Li₃Cu₁₃ (space group Im3̄m, #229); r2SCAN (remark: the crystal is unstable); energy released in the reaction with solid sulfur 4.50 eV per S atom
Cr3Si-type Mo₃Os; r2SCAN; energy released in the reaction with solid sulfur 1.48 eV per S atom; first-stage gravimetric S uptake capacity 35.8 %
B19 MoRh; r2SCAN; energy released in the reaction with solid sulfur 1.47 eV per S atom; first-stage gravimetric S uptake capacity 16.1 %
Fe₆CoGe (space group R3m, #160); r2SCAN (remark: the crystal is unstable); energy released in the reaction with solid sulfur 1.18 eV per S atom
Cu₇Ga (space group Fm3̄m, #225); r2SCAN; energy released in the reaction with solid sulfur 1.21 eV per S atom; first-stage gravimetric S uptake capacity 12.5 %
Fe₄Ni₁₅Rh (space group P4/mmm, #123); r2SCAN (remark: the crystal is unstable); energy released in the reaction with solid sulfur 1.355 eV per S atom
LiFe3Ni12 (space group P4/mmm); r2SCAN (remark: the crystal is unstable); energy released in the reaction with solid sulfur 4.906 eV per S atom
NbCuSi (space group P4/nmm); r2SCAN; energy released in the reaction with solid sulfur 1.37 eV per S atom; first-stage gravimetric S uptake capacity 14.9 %